| formula | symmetry | system | method | remark | N(E) within ~0.2 eV of E$_{F}$ [states/eV per atom] |
|---|---|---|---|---|---|
| (100)-oriented Mg$_{8}$Bi surface | I4/mmm | 4.9 Å thick layer | HSE06 | doubtful | 0.583 |
| Ta$_{4}$WRu | - | (110) thin film, thickness: approx. 9 Å | HSE06 | - | 0.528 |